amorphous InGaZnO4 (cooled at 270 K/ps), O atom (bonded to 3 In and 1 Zn; 3.30 Å from the defect) at interstitial H (charge -1; as a hydroxyl; nearest metals Zn at 2.3 Å, In at 2.5 Å, In at 2.6 Å, In at 2.7 Å and In at 2.9 Å)
functional: LAK on r²SCAN geometries
remark: such values missed their lab check; a learned potential made the glass; metals trap two of the electrons, and in HSE06 such forms are almost never as stable as charge +1
quadrupole coupling C_Q of ¹⁷O: -2.41 MHz